| Crystal | System | Method | Remark | QCC C_Q for In-115 [MHz] | ηQ |
|---|---|---|---|---|---|
| InGaZnO4 quenched into the amorphous state at 270 K ps⁻¹ | In atom (neighbours O at 2.01, 2.13, 2.15 and 2.20 Å; H at 1.88 Å; nearest metal Ga at 3.07 Å; 1.88 Å from the defect) at an O vacancy holding one H (charge -1; as H on metal; the missing O was bonded to 2 In and 1 Zn; nearest metals In at 1.9 Å, In at 2.0 Å, In at 2.6 Å, Ga at 3.2 Å and Ga at 3.3 Å) | LAK on r2SCAN geometries | such values missed their lab check, which had only other elements; a learned potential made the glass; metals trap two of the electrons, and in HSE06 such forms are almost never as stable as charge +1; includes a lasting rearrangement of the glass | -220 | 0.62 |